Computed values

## F-decorated V_O near the interface of SiO₂ on the polar faces of 4H-polytype SiC, 0.7 Å inside the amorphous SiO₂ layer from interface 2, which it forms with the C face ((000-1)) of 4H-SiC
DFT-r2SCAN results
remark: one site in one model; its depth differs with its charge; the same calculation in HSE06 missed its lab check
thermodynamic transition level ε(0/-1) relative to the 4H-SiC valence band maximum: 1.39 eV